DFT results

formula, symmetry, system, experiment, method, remark, result
PdTaNbS6, Cm, "sheet, 1 layer", -, PBE+D3(BJ), -, E_f -0.9 eV atom⁻¹
FeCoNi, Imm2, "(010) surface, 8.8 Å film", -, DFT (PBE), -, N(E) within ~0.2 eV of E_F 1.174 states/eV per atom; spin polarisation near the Fermi level -70.71 %; largest local spin magnetic moment μ_spin 2.836 μ_B
TiRu₂Al (110), P4/mmm, slab thickness = 10.7 Å, -, DFT (PBE), -, computed E_gap 0.0 eV
3C-SiC, F-43m, "(110) surface, 4.6 Å film, hydrogen-capped", "bulk SiC (3C, F-43m): band gap 2.4 eV (indirect, low temperature)", HSE06@PBE, -, computed E_gap 3.7 eV
Be₃CdS₃Se (112̄0), R3m, slab thickness = 5.4 Å, -, HSE03, -, computed E_gap 2.5 eV
Cd₃SSe₂ (112̄0), P3̄m1, slab thickness = 3.9 Å, -, RPBE, doubtful: it includes the strain energy of another functional's geometry, specific surface energy 0.2 J m⁻²
InGaAlAs₃ (010), Imm2, slab thickness = 6.2 Å, -, DFT (PBEsol), -, electron affinity (EA) 4.9 eV
HfNF, P-1, "(001) surface, 15.9 Å film", -, PET-MAD-S 1.6 (machine-learned potential), -, specific surface energy 1.3 J m⁻²
MoReS₄, Pm, "sheet, 4-layer", -, r²SCAN+D3(BJ)-ATM, -, N(E) within ~0.2 eV of E_F 0.502 states/eV per atom
Ba4BiP, Cmcm, -, -, MACE-MPA-0 (machine-learned potential), -, ω_max(Γ) of the simulation cell 137.8 cm⁻¹
W₄Mo₃, I4/mmm, -, -, PET-OMAD-S (machine-learned potential), without LO-TO splitting, highest Γ-point phonon frequency 258 cm⁻¹
zinc-blende BP, F-43m, "(110) surface, 9.5 Å film", -, PET-OMAD-S (machine-learned potential), -, specific surface energy 2.2 J m⁻²